rhombohedral Y2(CN2)3 in R-3c, P at the N position by HSE (remark: further charges may be stable) → (+2/+4) level relative to the valence band maximum 0.46 eV, (+2/+4) level's depth below the conduction band minimum 4.77 eV, (0/+2) level relative to the valence band maximum 1.32 eV, (0/+2) level's depth below the conduction band minimum 3.90 eV, (-2/0) level relative to the valence band maximum 4.66 eV, (-2/0) level's depth below the conduction band minimum 0.57 eV